Calculated properties

rev-vdW-DF2 run on HfF + H → Hf + HF, all adsorbed, on Si-terminated HfSi(210) (axes b < c < a) finished: Hf-F distance in the transition state (breaking bond) = 2.95 Å, F-H distance in the transition state (forming bond) = 0.99 Å, magnitude of the transition state's imaginary frequency (rigid slab) = 47 cm-1, net Bader charge on the adsorbate in the transition state = 0.38 e, zero-point correction to the forward barrier = 0.04 eV